1. MoS2 (0001) [R3m] on BeO (0001)A [P63mc]: r²SCAN+rVV10 with HSE06 band edges VBO (MoS2 − BeO) 1.75 eV, CBO (MoS2 − BeO) -6.44 eV
2. P21/c Ag2SiS3(001) on Cmc21 Si2N2O(010): r²SCAN+rVV10 with HSE06 band edges VBO (Ag2SiS3 − Si2N2O) 0.523 eV, CBO (Ag2SiS3 − Si2N2O) -3.62 eV
3. GaSb (110) [F-43m] on BaSe (100) [Fm-3m]: r²SCAN+rVV10 with HSE06 band edges VBO (GaSb − BaSe) 1.35 eV, CBO (GaSb − BaSe) -0.706 eV
4. HfO2 (100) [P42/nmc] on NiSi3P4 (102) [I-42m]: r²SCAN+rVV10 with HSE06 band edges VBO (HfO2 − NiSi3P4) -4.81 eV, CBO (HfO2 − NiSi3P4) 0.582 eV
5. P-4m2 AlInP2(100) [zincblende (110)] on F-43m GaAs(110): r²SCAN+rVV10 with HSE06 band edges VBO (AlInP2 − GaAs) -0.710 eV, CBO (AlInP2 − GaAs) 0.171 eV; vs experiment: the interface of GaAs with In0.5Al0.5P: valence band offset 0.62 eV (GaAs's edge is the higher), conduction band offset 0.31 eV (In0.5Al0.5P's edge is the higher)
6. NaTmS2 (10-14) [R-3m] on Ge (100) [Fd-3m]: r²SCAN+rVV10 with HSE06 band edges (remark: 4f levels left out) VBO (NaTmS2 − Ge) -2.66 eV, CBO (NaTmS2 − Ge) -0.164 eV
7. WSe2 (0001) [P63/mmc] on GaAs (100) [F-43m], fit 2: r²SCAN+rVV10 with HSE06 band edges VBO (WSe2 − GaAs) -0.573 eV, CBO (WSe2 − GaAs) -0.463 eV
8. NaScO2 (0001) [R-3m] on Si (110) [Fd-3m], fit 3: r²SCAN+rVV10 with HSE06 band edges VBO (NaScO2 − Si) -0.417 eV, CBO (NaScO2 − Si) 4.25 eV